First-principles data

CO on Co/Si-terminated CoSi(100) with 9.4 preadsorbed SiCl per nm², A = 1.17 nm² by rev-vdW-DF2 (remark: this method missed its lab check on clean surfaces; the layer rearranges into a higher form than its reference, and a lower one may exist) => adsorption energy ΔE_ads (exothermic negative) -0.43 eV, weakening of adsorption relative to the clean surface (positive if weaker) 1.66 eV
amorphous In-Ga-Zn oxide (In:Ga:Zn = 1:3:6), O atom (bonded to 4 Zn; 2.83 Å from the defect) at an O vacancy holding two H (charge 0; as two H on metals; the missing O was bonded to 1 In, 1 Ga and 2 Zn; nearest metals Ga at 1.8 Å, Zn at 1.8 Å, Zn at 2.5 Å, In at 2.9 Å and Zn at 3.5 Å) by HSE06 on r2SCAN geometries (remark: such values missed their lab check; a learned potential made the glass; includes a lasting rearrangement of the glass) => NQCC C_Q for ¹⁷O 1.81 MHz